| Crystal | Space group | Functional | Bulk modulus K [GPa] | expt. |
|---|---|---|---|---|
| InSiS₃ | P3̄1m | r²SCAN | 26 | - |
| AgHg₂AlTe₄ | I4̄2m | r2SCAN+rVV10 | 46 | - |
| CaSbO₂I | P2₁/m | r2SCAN+rVV10 | 51 | - |
| HfP₂ | Pnma | r²SCAN | 137 | - |
| Co2MnSi | P4/mmm | r²SCAN | 232 | - |
| LiMnGe | F4̄3m | r²SCAN | 55 | - |
| TaCoNi2 | Pmmn | r²SCAN | 231 | - |
| NaGdTiO₄ | Pbcm | r2SCAN+U | 117 | - |
| Ba₃CrO₅ | I4/mcm | r2SCAN+U | 78 | - |
| GeO | P2₁2₁2₁ | r²SCAN | 30 | - |
| MnCoRhGa | F4̄3m | r²SCAN | 169 | - |
| anti-K2NiF4-type Ca₄P₂O | - | r2SCAN+rVV10 | 68 | - |
| YScO₃ | Pnma | r²SCAN | 178 | - |
| CoRh₂ | Cm | r²SCAN | 242 | - |
| Zn₃Al₂Se₆ | R3 | r²SCAN | 46 | - |
| Ti₂NbSi | P4₂/n | r²SCAN | 145 | - |
| RbSrBO₃ | P2₁3 | r²SCAN | 34 | - |
| NdRhIn₂ | Cmcm | r²SCAN | 90 | - |
| HgInAsSe | R3m | r2SCAN+rVV10 | 56 | - |
| Fe₄CoSiB₂ | I4/mcm | r²SCAN | 208 | - |
| microcline KAlSi₃O₈ | - | r²SCAN | 64 | bulk modulus 60 GPa (microcline, single crystal, high-pressure X-ray diffraction) |
| Sr₅FeMo₄O₁₅ | C2/m | r²SCAN | 180 | - |
| LiAlSnS₄ | I4̄ | r2SCAN+rVV10 | 32 | - |
| Ca₂Mg(CO₃)₃ | P31c | r²SCAN | 93 | - |